Computed values

- POF3 on Mo(110): rev-vdW-DF2 nearest-neighbour O_ads–Mo_surf distance 2.09 Å, nearest-neighbour P_ads–Mo_surf distance 2.40 Å, nearest-neighbour F_ads–Mo_surf distance 2.26 Å, intra-adsorbate O–P bond length 1.68 Å, largest P-F bond length inside the adsorbate 1.83 Å
- atomic O adsorbed on Mo/N-terminated β-Mo2N(001): rev-vdW-DF2 nearest-neighbour O_ads–Mo_surf distance 1.99 Å